DFT results

With DFT (r2SCAN), we obtain for Zr-site Al in amorphous Ru₅₀Zr₅₀ (mean across local environments, one per site) (remark: this method missed its lab check; a learned potential made the glass; only 1 site gave a value; sites were chosen for an easy hop of the host's atom) an Ea(vacancy hop) − Ea(Zr self-hop), from barrier difference minus vacancy binding of -0.02 eV.